Calculated properties

r2SCAN+rVV10 gives an YCuO₂(11-20)/hexagonal GaN(0001)A junction an interface separation energy of 2.38 J/m², a minimum distance across the interface d_min of 1.88 Å and an interface dipole potential step ΔV of 0.356 eV. r2SCAN+rVV10 with HSE06 band edges gives Cmc21 Ge2ON2(110) on I41/amd TiO2(112) a band offset VBM(film) − VBM(substrate) of 0.466 eV and a band offset CBM(film) − CBM(substrate) of 1.33 eV. r2SCAN with hybrid band edges gives amorphous Al2Ba2O5 on GaN (remark: a learned potential made the glass) a ΔE_v (barrier for holes) of 0.697 eV. r2SCAN+rVV10 predicts that a Ga(111)/BeSe(110) junction has a minimum distance across the interface d_min of 2.25 Å and an interface dipole potential step ΔV of -0.0452 eV. r2SCAN+rVV10 with HSE06 band edges gives VFeSb(110) on top of InSb(110) a band offset VBM(film) − VBM(substrate) of -0.383 eV and a band offset CBM(film) − CBM(substrate) of 0.973 eV. r2SCAN+rVV10 with HSE06 band edges gives Fm-3m Al(110) on Pnma LaFeO3(100) (remark: this method failed a lab check: a barrier's change between two metals on one substrate) an electron Schottky barrier of 1.10 eV and a hole Schottky barrier of 2.56 eV. r2SCAN+rVV10 with HSE06 band edges gives Im-3m Fe(110) on Pnma CaSnO3(001), fit 2 (remark: this method failed a lab check: a barrier's change between two metals on one substrate) an electron Schottky barrier of 0.0749 eV and a hole Schottky barrier of 4.13 eV. r2SCAN+rVV10 gives a BeO(10-10)/FeSi(100) junction an interface separation energy of 1.40 J/m², a minimum distance across the interface d_min of 2.00 Å and an interface dipole potential step ΔV of -0.551 eV.